compound, symmetry, case, theory, remark, result
Pb4CdS5, Immm, "(100)-oriented surface, 8.2 Å thick layer", vdW-DF3-opt1, -, VBM depth below vacuum 4.94 eV
K2NiF4-type Sr2RuO4, -, "(001)-oriented surface, 12.7 Å thick layer", v2-sregTM, -, workfunction 2.63 eV
NbCo3Al2, P4/mmm, -, r²SCAN+rVV10, -, ΔEf -0.37 eV atom⁻¹
Mg3Nb6O11, P-3m1, "Ba substituting for Mg (6-fold site), 1 in 6", MACE-MPA-0 (machine-learned potential), -, energy of substitution 2.61 eV
Au3Cu8, C2/m, -, r2SCAN, -, mean density of states in a window of roughly ±0.4 eV centred on EF 0.284 states/eV per atom
Zr3C2Si, P63/mmc, "neutral O interstitial, 36-atom cell", optPBE-vdW, -, mean density of states in a window of roughly ±0.4 eV centred on EF 0.288 states/eV per atom
NaMg2AlS4, I-42m, "(100)-oriented surface, 12.0 Å thick layer", BLYP, doubtful: it includes the strain energy of another functional's geometry, surface energy 0.64 J m⁻²
ScOCl, -, "I substituting for Cl in a sheet, 1 in 8", rSCAN, doubtful: it includes the strain energy of another functional's geometry, energy of substitution 1.15 eV
Li5ReO6, C2/m, "cadmium at the lithium position (site 1 of 3), on 1 of 20 sublattice sites", PBEsol, -, M_tot per cell 1 Bohr magnetons; maximum site-projected spin moment 0.200 Bohr magnetons
TiIrRhIn, I-4m2, "niobium at the titanium position, on 1 of 8 sublattice sites", PET-OMat-S (machine-learned potential), -, energy of substitution 0.88 eV
LaAgSeSO8, P3m1, -, r2SCAN, -, reflectivity at 589 nm 8.156 %; refractive index n (λ = 589 nm) 1.800; extinction coefficient at 589 nm 0.000; refractive index n (λ = 193 nm) 1.913; extinction coefficient at 193 nm 0.409
FeCo2Pt, P4mm, "neutral iron vacancy, calculated in a cell of 32 atoms", optPBE-vdW, -, mean density of states in a window of roughly ±0.4 eV centred on EF 1.079 states/eV per atom; electron spin polarization in an energy window around EF -49.35 %; M_tot per cell 47.7 Bohr magnetons; maximum site-projected spin moment 2.742 Bohr magnetons